Computed values

rev-vdW-DF2 run on reaction Ir(C2H4)2(Cp)* → Ir(C2H4)(Cp)* + C2H4* on Ir(211) precovered with 7.7 CO per nm², A = 1.82 nm² (remark: this method missed its lab check on clean surfaces' barriers; the clean surface was searched harder than the layer; it binds differently on the clean surface; the clean surface's value is doubtful) finished: change in transition-state energy from the clean surface, with both energies relative to the gas = 2.97 eV